gas-phase abstraction pathway from Ga(C2H5)3 + Br to Ga(CH3CH)(C2H5)2 + HBr by ωB97X-D3(BJ) -> Hirshfeld partial charge on the Ga atom of the first product 0.46 e, length of the newly formed Br–H bond in the second product 1.42 Å, Mayer bond order of the new Br-H bond in the second product 0.99, q(Br) (Hirshfeld, second product) -0.10 e